First-principles data

Within r²SCAN, monoclinic ordered Ga0.75Al1.25O3 in Cm, #8 (temperature: 300) is found to have a c-axis lattice thermal conductivity at 300 K from the Boltzmann transport equation with r2SCAN of 17.67 W/(m K). orthorhombic PtRhW in Imm2, #44 was studied in r²SCAN, where its calculated energy band gap equals 0.00 eV.